DFT results

Within N12, SrCaAuP (space group F-43m) (remark: doubtful) is found to have a static dielectric constant ε0 of 50.
As measured, unstrained LaInO3 (perovskite, Pnma) has a static permittivity of 39. hexagonal lanthanum indium oxide (LaInO3) (space group P63/mmc, no. 194) (uniaxial ε_[11-20] = -3%, ε⊥ = 0) was studied in PBEsol, where its static dielectric constant ε0 equals 21.
tetragonal Ba2ZrSnN4 (space group I-4, no. 82) was studied in r²SCAN, where its static dielectric constant ε0 equals 17.
Within r²SCAN, CsRbCaFI3 (space group Imm2) is found to have a static dielectric constant ε0 of 7.
trigonal CdZn5S5Se (space group P3m1, no. 156) was studied in r²SCAN, where its static dielectric constant ε0 equals 9.
Within PBEsol, orthorhombic ordered Cs0.5Rb0.5S (space group Imm2, no. 44) is found to have a static dielectric constant ε0 of 5.
Within PBEsol, BeCdSSe (space group Pmc21) is found to have a static dielectric constant ε0 of 9.
orthorhombic ordered Ga0.5Al0.5P0.25As0.75 (space group Fmm2, no. 42) ((001) plane strained biaxially by +1.5%) was studied in r²SCAN+D4, where its static dielectric constant ε0 equals 12.